r2SCAN+rVV10 predicts that a freestanding sheet of Sn2TiS6 in C2/m, No. 12 (2 layers thick) has an IP of 6.7 eV. PET-OMat-S (machine-learned potential) gives a (10-10)-oriented wurtzite BN surface (8.8 Å thick) a γ_surf of 2.1 J/m^2. DFT (PBE) gives Na2CO3 in C2/m (remark: doubtful: it includes the strain energy of another functional's geometry) a ΔHf of -1.7 eV/atom. Experimentally, it has a formation enthalpy of -1130.7 kJ/mol (298.15 K). optB88-vdW gives a freestanding sheet of MoNb3O8 a work function of 7.7 eV. PET-OMat-S (machine-learned potential) predicts that a (11-20)-oriented 2H-Ag surface (7.3 Å thick) has a γ_surf of 0.8 J/m^2. In the lab, Ag (Fm-3m) shows a mean surface energy of 1.14 J/m² (crystal-vapor). DFT (PBEsol) predicts that a neutral vacancy on the Ta sublattice in ordered Ta0.5Nb0.5N in P-6m2, No. 187 (32-atom cell, chemical potentials of the pure elements) (remark: doubtful: it includes the strain energy of another functional's geometry) has a defect formation energy of 4.3 eV. HSE06@PBE predicts that Zn2CdS3 in I-4m2, No. 119 has a calculated smallest direct gap of 2.571 eV. DFT (PBEsol) gives a (010)-oriented ordered Ni2Ge0.5Si0.5 surface in Pmn2_1, No. 31 (10.0 Å thick) a DOS within ~0.2 eV of EF of 0.626 states/eV per atom. DFT (PBEsol) gives Si substituting for Ga in GaAl3As4 in P1 (1 in 4) (remark: doubtful) a substitution energy of 1.4 eV. DFT (PBEsol) gives CdPbTe2 in P1, No. 1 an a-axis lattice constant of 4.408 Å, a b-axis lattice constant of 7.604 Å and a length of lattice vector c of 11.61 Å. SevenNet-l3i5+D3(BJ) (machine-learned potential) gives a neutral vacancy on the Ag sublattice in cubic Ag2O (Ag-rich case, periodic cell with 24 atoms) a defect formation energy of 0.4 eV. r2SCAN+D3(BJ) predicts that the (110) surface of ZnO in P42/mnm (13.7 Å film) has an IP of 6.1 eV. Measurements on ZnO (P63mc) find an ionisation energy of 7.4 eV. DFT (PBE) gives a (100)-oriented PdPtSi2 surface in Pmn2_1, No. 31 (3.6 Å thick) a γ_surf of 1.1 J/m^2. r2SCAN meta-GGA gives Si3C in P3m1, No. 156 a V/N of 15 Å3/atom. DFT (PBEsol) gives SnTiO4 in Cmmm, No. 65 a calculated bandgap energy of 1.7 eV. MACE-MPA-0 (machine-learned potential) predicts that BiKO3 in R-3c, No. 167 has a V/N of 16 Å3/atom.